DFT results

AlGa2Mn3 (space group Cmmm, no. 65), +4.5% shear strain between [010] and [001]
functional: PET-OMat-S (machine-learned potential)
strain energy E_s: 7.912 meV atom⁻¹
shear stress component: 4.294 GPa

Al3GaP2Sb2 (space group R3m, no. 160), +1.2% shear strain between [11-20] and [1-100]
functional: GAM
strain energy E_s: 0.342 meV atom⁻¹
shear stress component: 0.404 GPa